1. monoclinic HfO2 in P2_1/c, point defect W_Hf, in its lowest form at each charge: HSE06 (remark: not checked against measurements) lowest of the three principal elastic dipole components, charge +2, Fermi level pinned to the VBM (positive = lattice dilation) -12.4 eV, intermediate principal double-force moment of the defect (elastic dipole, positive = expansive), charge +2, Fermi level at the top of the valence band -4.9 eV, elastic dipole tensor, max. principal value (q = +2, EF at VBM, > 0 for expansion) -0.7 eV